Calculated properties

Compound, Symmetry, Case, Functional, Remark, Result
*CF₃CHO → *CF₃CO + *H over Ir(100), -, -, harmonic transition-state theory on r2SCAN+rVV10//rev-vdW-DF2, the same calculation in rev-vdW-DF2 missed its lab check on barriers; no saddle was found on the path, "log10 of the backward rate constant in s⁻¹ (300 °C, per site at unit coverages) 4.2; log10 of the reaction probability per collision from the gas (300 °C) 0.0"
"hydroxylated α-cristobalite SiO₂(101) (single silanols, 4.9 OH/nm²)", -, "band of the O-H stretch of weakly hydrogen-bonded OH bonded to Si (the lower in wavenumber of 2 such; 3 modes per cell) at the reacting site before the step O-H* + Si(nPr)(OMe)3 → O-Si(OMe)3* + C3H8, in-plane cell area of 1.6 nm²", rev-vdW-DF2, -, mean length of the stretching bonds 0.981 Å
ferroelectric orthorhombic HfO₂, -, "substitutional lanthanum impurity at the hafnium site (LaHf), net charge +1, spin quantum number 1, approx. C1 local symmetry", DD-PBE0 on HSE06 geometries, "a lower, rearranged state exists; the defect's images may have set the spin's place; the electron may be partly the host's own", net spin on all the Hf atoms -0.06 electrons; net spin on all the La atoms 0.04 electrons; net spin on all the O atoms 2.02 electrons
TaN, "P6̄m2, No. 187", "substitutional zinc impurity at the tantalum site (ZnTa), chemical-potential range limited by precipitation of the pure elements or by vacancies forming spontaneously, without other compounds as competing phases", RPBE on r2SCAN geometries, not checked against measurements, "solution energy (Ta-rich, Zn from bulk Zn) 3.83 eV; solution energy (N-rich, Zn from bulk Zn) 1.94 eV"
non-crystalline Ga₂O₃, -, "Ga atom (bonded to 6 O at 1.94 to 2.19 Å), undefected host, quenched structure no. 6", LAK on r2SCAN geometries, such values missed their lab check; a learned potential made the glass, quadrupole coupling C_Q of ⁷¹Ga 15.9 MHz
SiF₄ adsorbed on Si-terminated NbSi₂(101̄2) precovered with 5.2 Cl per nm², -, in-plane cell area 1.53 nm², optB88-vdW//rev-vdW-DF2, the same calculation in rev-vdW-DF2 missed its lab check on clean surfaces, adsorption energy (negative if bound) -0.34 eV; change in adsorption energy from the clean surface (positive if weaker) -0.04 eV
one adsorbed N atom on an Mo(100) substrate, -, -, PBEsol, not checked against measurements, adsorption energy from the free atom (negative if bound) -8.198 eV
Pca2₁ ZrO₂ with 6.25% Sn on the cation sites, -, "(001) film with ε_xx = ε_yy = +2% in the film plane, one Zr₃₀Sn₂O₆₄ SQS supercell, homogeneous reversal, former spacer layers carrying the polarization afterwards and former polar layers acting as spacers", PBEsol, the same calculation in r2SCAN+rVV10 missed its lab check; real films switch at far lower fields, intrinsic coercive field from the path's steepest slope (forward) 26.0 MV/cm; intrinsic coercive field from the path's steepest slope (backward) 24.9 MV/cm
GaN, -, "germanium–manganese complex (GeGa–MnGa), q = 0, S = 5/2, approximately C1 symmetry", r2SCAN on HSE06 geometries, -, net spin on all the Ga atoms 0.12 electrons; net spin on all the Ge atoms 0.01 electrons; net spin on all the Mn atoms 4.48 electrons; net spin on all the N atoms 0.39 electrons
beta-Si3N4, P63/m, "Ge on Si's site next to interstitial H, net spin 1 μB at charge -2 and 0 μB at charge -3, in a metastable form at charge -2", HSE06 + one-dimensional multiphonon theory, "it has rearranged away from the named sites; one charge is never the lowest (negative U); the pair isn't bound at some charges; the repulsion is overstated; such values missed their lab check badly, and real capture can be far faster", direct multiphonon capture cross-section at 300 K (electron capture at charge -2) 1.5e-20 cm²; direct multiphonon capture cross-section at 150 K (electron capture at charge -2) 4.7e-22 cm²; direct multiphonon capture cross-section at 450 K (electron capture at charge -2) 7.1e-20 cm²; direct multiphonon capture coefficient at 300 K (electron capture at charge -2) 2.1e-13 cm³/s; activation energy of the capture cross-section near 300 K (electron capture at charge -2) 0.11 eV
bare (001) surface of monoclinic WO₃, -, "etch step CH2F2(g) → CH2F (on 1 O) + F (on 1 W) (CH2F2 breaking its C-F bond), surface area of 1.08 nm² per cell", transition-state theory on r2SCAN+rVV10, not checked against measurements, "log10 of the rate of crossing the barrier in s⁻¹ (from the gas at 1 Torr, per free site, 25 °C) -12.5; log10 of the rate of crossing the barrier in s⁻¹ (from the gas at 1 Torr, per free site, 250 °C) -6.8; log10 of the rate of crossing the barrier in s⁻¹ (from the gas at 1 Torr, per free site, 600 °C) -3.6; log10 of the rate constant of crossing the barrier in s⁻¹ (from the adsorbed state, 25 °C) -11.2; log10 of the rate constant of crossing the barrier in s⁻¹ (from the adsorbed state, 250 °C) -1.4; log10 of the rate constant of crossing the barrier in s⁻¹ (from the adsorbed state, 600 °C) 3.9"
vacuum-separated Hf₀.₅Zr₀.₅O₂ (011) slab containing 12 cation planes and constructed from the antipolar orthorhombic structure (space group Pbca), -, "pristine surface, alternating planes of hafnium and zirconium, indexed using lattice parameters 10.0, 5.2 and 5.1 Å", r2SCAN+rVV10, not checked against measurements, mean bond length in cation layer 7 (counted from the face with the higher vacuum level) 2.142 Å; mean bond length in cation layer 8 (counted from the face with the higher vacuum level) 2.142 Å; mean bond length in cation layer 9 (counted from the face with the higher vacuum level) 2.143 Å; mean bond length in cation layer 10 (counted from the face with the higher vacuum level) 2.145 Å; mean bond length in cation layer 11 (counted from the face with the higher vacuum level) 2.137 Å; mean bond length in cation layer 12 (counted from the face with the higher vacuum level) 2.041 Å
non-polar orthorhombic (Pbcn) HfO2 with Al on 3.12% of the cation sites and H on 1.56% of the anion sites, -, "stress-free, one quasi-random Hf31AlO63H cell", r2SCAN+rVV10, -, mean Bader charge of Al 2.58 e; mean Bader charge of Hf 2.74 e; mean Bader charge of O -1.38 e; mean Bader charge of H -0.66 e
Pb substituting for Al at the Σ7 (321)[1̄11] symmetric tilt grain boundary in fcc Al, -, "GB area per Pb atom 0.30 nm², pulled perpendicular to the GB at 0 K with Poisson contraction suppressed, GBs spaced 14 Å apart in a 52-site bicrystal of minimum transverse size 4.9 Å", PBEsol, "not checked against measurements; a rearranged structure's, as its atoms slid first; usually a few % past an instability", ideal tensile strength (the highest normal stress) 7.6 GPa
"atomic H on NiSi₂(111), Si termination, precovered by 15.6 Si per nm²", -, in-plane cell area 1.15 nm², rev-vdW-DF2, -, shortest bond from adsorbate H to surface Si 1.51 Å
AlN, -, "carbon–zinc complex (CN–ZnAl), charge -1, spin 1/2, about C3v symmetry, nucleus: Al with 4 N at 1.86 to 1.90 Å, 4.89 Å from the atom with the most spin, mean of 3 alike", DD-PBE0 on HSE06 geometries, -, quadrupole coupling eQVzz/h of ²⁷Al -1.75 MHz; net spin on the atom (in its Voronoi cell) 0.004 electrons
zircon-type ZrSiO₄, -, "vacancy–vacancy complex (VO–VO), charge -1, spin 1/2, about C2 symmetry, nucleus: Zr with 6 O at 2.23 to 2.32 Å, with the most spin", HSE06, "hardly checked against measurements for such a metal; this charge is never the stable one; much of the isotropic part may be the PAW potential's error; the isotropic part is numerically unsure by about 3 MHz; the orbital term is left out, and may be large; the isotropic part lacks core polarization", principal ⁹¹Zr hyperfine value (smallest in size) 97.5 MHz; principal ⁹¹Zr hyperfine value (middle in size) 106 MHz; principal ⁹¹Zr hyperfine value (largest in size) 172 MHz
initially clean Cu(110) surface with S at a coverage of 16.7 × 10¹⁴ cm⁻², -, "recoil ejection of S from the surface, PKA: outermost S with 4 S–Cu bonds to the surface, E_PKA = 5.734 eV, direction: outward normal, cell: 0.72 nm², temperature: 0 K, one trajectory", r2SCAN molecular dynamics, -, force pulling the S back (at 9.11 fs) 2.27 eV/Å; force pulling the S back (at 19.53 fs) 3.04 eV/Å; force pulling the S back (at 32.38 fs) 2.00 eV/Å; force pulling the S back (at 45.71 fs) 1.52 eV/Å; force pulling the S back (at 66.15 fs) 1.00 eV/Å; force pulling the S back (at 91.38 fs) 0.56 eV/Å
one Sc atom on free-standing monolayer 1T-TiS2 with one S vacancy in the upper face, -, -, HSE06+rVV10 on r2SCAN+rVV10 geometries, the same calculation in r2SCAN+rVV10 missed its lab check, energy relative to the free atom (at the transition state for passing through) -3.60 eV; energy relative to an adatom on the pristine sheet (at the transition state for passing through) 1.88 eV
Si, -, "germanium–selenium complex (GeSi–SeSi), charge +1, spin 1/2, about C3v symmetry, nucleus: Si with 4 Si at 2.35 to 2.36 Å, 5.78 Å from the atom with the most spin, mean of 3 alike", HSE06, probably depends on the cell's size; the isotropic part lacks core polarization, isotropic ²⁹Si hyperfine coupling a -16.6 MHz; axial ²⁹Si hyperfine coupling b (A∥ = a + 2b) -0.55 MHz
amorphous In-Zn-O with In:Zn = 2:1, -, "O atom (bonded to 4 In; 2.84 Å from the defect) at an O vacancy (charge +2; the missing O was bonded to 3 In and 1 Zn; nearest metals In at 2.3 Å, In at 2.5 Å, In at 2.6 Å, In at 2.8 Å and Zn at 2.9 Å)", LAK on r2SCAN geometries, such values missed their lab check; a learned potential made the glass; includes a lasting rearrangement of the glass, quadrupole coupling C_Q of ¹⁷O -2.07 MHz
cation-codoped polar orthorhombic HfO₂ containing La (6.25% of cation sites) and Nb (6.25% of cation sites), -, "(001) film, -2% biaxial strain, one Hf₂₈La₂Nb₂O₆₄ SQS, lowest-barrier unconstrained switching path found, 32 f.u.", r2SCAN+rVV10, -, volume per cation site (at the transition state) 33.04 Å³; calculated band gap (at the transition state) 3.43 eV
polar orthorhombic (Pca21) ZrO2 with Nd on 6.25% of the cation sites and compensating vacancies on 1.56% of the O sites, -, "clamped to the polar phase's (001) plane at 0% biaxial strain, in its own lowest orientation, one quasi-random Zr30Nd2O63 cell", r2SCAN, not checked against measurements, shortest edge of the pseudocubic cell 5.096 Å; middle edge of the pseudocubic cell 5.137 Å; longest edge of the pseudocubic cell 5.311 Å
HfSiO4, I41/amd, "P on Si's site next to Si on Hf's site, charge 0, spin 1/2, about C1 symmetry, nucleus: Si with 3 O at 1.75 to 1.78 Å, part of the defect and with the most spin", PBEsol on HSE06 geometries, -, net spin on the atom (in its Voronoi cell) 0.572 electrons
interstitial H near the interfaces of the HfO₂/SiO₂ stack on Si(110), -, "3.4 Å into the Si from interface 1, the upper (110) face of Si against SiO2, bonded to 2 Si at charge +1, bonded to 1 Si at charge -1, Fermi level at the VBM of Si, against H2 molecules", HSE06, one site in one model; its depth differs with its charge; not checked against measurements, formation energy (charge -1) 2.47 eV
aqueous Si–N bond cleavage in Si(NH₂)₃-NHSiH₃ (Si3N4 cluster model) by H2O with the assistance of H₃PO₄, -, "extra explicit waters: 3, etchant: 1 M, mechanism: associative", r2SCAN-D4/SMD//B3LYP-D4, this method missed its lab check, "Gibbs energy of the fourth transition state relative to the separated reactants (H transfer, 25 °C) -42.9 kJ/mol; Gibbs energy of the fifth transition state relative to the separated reactants (Si-N breaks, 25 °C) -37.9 kJ/mol"
gas-phase dissociative ionization e⁻ + MnCp(CO)(NCMe) → MnCp(CO)⁺ + MeCN + 2 e⁻, -, NCMe: acetonitrile, B2GP-PLYP-D3(BJ)//ωB97X-D3(BJ), not checked against measurements; a ground state's spin is unsure; spin-contaminated, thermochemical threshold energy at 0 K 6.45 eV
gaseous BMe3(PMe3)⁺, -, "doublet, cation of: trimethyl(trimethylphosphine)boron", ωB97X-D3(BJ), -, shortest B-C distance (center to ligand) 1.577 Å; longest B-C distance (center to ligand) 2.098 Å; B-P distance 1.961 Å; smallest C-B-C angle 100 degrees; largest C-B-C angle 122 degrees; smallest C-B-P angle 100 degrees
C dangling bond (three Si back bonds) near the interface of SiO₂ with the polar faces of 4H-SiC, -, "0.8 Å into the 4H-SiC from interface 2, the C face, (000-1), of 4H-SiC against SiO2, total charge 0, reaction: C-H + HF → C-F + H2", HISS + transition-state theory with a kT/h prefactor, one path at one site in one model; not checked against measurements, log10 of the zero-point-corrected forward rate per second (at 125 °C) -53.0; log10 of the zero-point-corrected forward rate per second (at 400 °C) -25.8; log10 of the zero-point-corrected reverse rate per second (at 125 °C) -26.9; log10 of the zero-point-corrected reverse rate per second (at 400 °C) -10.4
GaAs, -, "arsenic–silicon complex (AsGa–SiGa), charge +1, atom: Ga with 4 As at 2.43 to 2.49 Å, 4.0 Å from the defect", HSE06 ΔSCF on r2SCAN geometries, "such values missed their lab check, which had only other elements; one k-point can split like atoms by about 0.3 eV", core-level Ga 2p binding-energy shift (relative to the perfect crystal) 0.35 eV
"hydroxylated α-Al2O3(0001), with 15.3 bridging OH per nm²", -, "C atom (in C2H5Al; bonded to 3 H and Al) of the adsorbed product of the step O-AlMe2* + O → O-AlMe(CH2)* + OH (earlier: AlMe3 monomer binds at O-H and loses Me as CH4), coverage 0.73 per nm²", r2SCAN ΔSCF on r2SCAN+rVV10 geometries, "its lab check passed, but had no case like this; the product may have lower forms", "core-level C 1s binding energy (from the vacuum level of the adsorbate-free surface, calibrated to one measured line) 287.59 eV"
"Ru(0001), with a full layer of H in fcc hollows", -, "Cl atom (bonded to Si; one of 2 alike) of intact adsorbed SiCl2, coverage 0.99 per nm²", RPBE ΔSCF on r2SCAN+rVV10 geometries, not checked against measurements; a bond of the surface opens, "core-level Cl 2p3/2 binding-energy shift (relative to Cl bonded to Si in gaseous SiCl2, after adding the adsorbate-free surface's work function) -2.35 eV"